Simulation summary

* monoclinic HfO<sub>2</sub>, O interstitial (O<sub>i</sub>), overall spin moment 1 μB when the defect charge is -1, 0 μB when it is -2: HISS (remark: one charge is never the lowest (negative U); the host also self-traps holes; such values missed their lab check) vertical emission energy if radiative (hole capture at charge -2) 0.90 eV, vertical photoionization energy (hole release from charge -1) 4.67 eV
* Si-I, In-vacancy complex (In<sub>Si</sub>–V<sub>Si</sub>), overall spin moment 1 μB when the defect charge is 0, 2 μB when it is -1: DD-r2SCAN (remark: it has rearranged away from the named sites; the spin is unsure; such values missed their lab check) vertical emission energy if radiative (electron capture at charge 0) 0.54 eV, vertical photoionization energy (electron release from charge -1) 0.60 eV, vertical emission energy if radiative (hole capture at charge -1) 0.54 eV, vertical photoionization energy (hole release from charge 0) 0.61 eV
* α-Al<sub>2</sub>O<sub>3</sub>, P dopant on an O site (P<sub>O</sub>), spin state with total moment 0 μB for defect charge +3 and 1 μB for defect charge +2, metastable form of the defect at charge +2: DFT-HSE06 (remark: it has rearranged away from the named sites; one charge is never the lowest (negative U); such energies were too low in their lab check) vertical emission energy if radiative (electron capture at charge +3) 1.51 eV, vertical photoionization energy (electron release from charge +2) 5.00 eV, vertical emission energy if radiative (hole capture at charge +2) 3.11 eV, vertical photoionization energy (hole release from charge +3) 6.60 eV